{"compound": "BeTe", "space_group": "F-43m", "system": "-0.75% uniaxial strain along [110]", "method": "PET-OMat-S (machine-learned potential)", "frequency of the lowest Γ-point optical mode (negative values denote imaginary frequencies) [1/cm]": 459.2, "mean κ_lat (T = 300 K) [W/mK]": 80.23, "Tr(κL)/3 at 300 K with zero isotopic mass variance [W/mK]": 160.9}
{"compound": "Ag5YSb", "space_group": "P4/mmm, no. 123", "method": "HSE", "remark": "doubtful: it relaxed to a cell whose proportions differ from the given one's by over 8%", "frequency of the lowest Γ-point optical mode (negative values denote imaginary frequencies) [1/cm]": 13.64}